Computed values

Task: estimate the r2SCAN+rVV10 result for the reaction Si-O + H2 → Si-H + H-O of one molecule with one Si-O bond in amorphous phase of SiO2 (at one 1.63 Å bond picked as typical, with the attacked Si bonded to 4 O, and the leaving O to 2 Si at an angle of 142° to the bond) (remark: barely checked against measurements; a learned potential made the glass; probably about 0.2 eV too low, to judge by coupled cluster on molecules).
Answer: saddle-point energy (isolated molecule + pristine glass taken as zero) 2.68 eV and E_act with respect to the molecule's most favorable state next to the bond 2.80 eV

Q: What does DFT-r2SCAN give for interstitial O in amorphous InGaZnO4 (charge -1, with O bonded to Ga at 1.84 Å, In at 2.11 Å, In at 2.12 Å) (remark: a learned potential made the glass; a lower form of another sort isn't counted)?
A: The atoms-in-molecules (AIM) charge on that oxygen atom is -1.29 e.

Q: What does PBEsol at r2SCAN's lattice give for B on Ga's site next to a vacancy of Ga in zinc-blende GaAs (F-43m) (charge -3, Cs symmetry, local vibrational mode: the highest of 3)?
A: The harmonic frequency calculated in the 64-atom host supercell with one k-point is 546 1/cm.

Q: What does optB88-vdW//rev-vdW-DF2 give for Si2H6 on the Si/Ti-terminated C54 TiSi2(131) surface (a < b < c setting) (remark: the same calculation in rev-vdW-DF2 missed its lab check)?
A: The E_ads (negative if bound) is -1.59 eV and the formation energy (reference species: SiH4(g), H2(g)) is -1.46 eV.